[DD-PBE0 on HSE06 geometries] monoclinic HfO2 in P21/c, In on Hf's site next to Sn on Hf's site, charge 0, spin 1/2, about C1 symmetry, nucleus: O with 3 Hf at 2.04 to 2.19 Å, 2.68 Å from the atom with the most spin (remark: a lower, rearranged state exists; the sign means little, as η is near 1): e²qQ/h for ¹⁷O = -1.61 MHz
[hybrid DFT (HSE06)] alpha-Al2O3 in R-3c, no. 167, F(O)–Ge(Al), charge +1, spin 1/2, about C1 symmetry, nucleus: O with 3 Al at 1.86 to 1.96 Å and 1 Ge at 1.91 Å, 1.91 Å from the atom with the most spin (remark: this charge is never the stable one; the sign means little, as η is near 1): e²qQ/h for ¹⁷O = -3.05 MHz, η_EFG = 0.90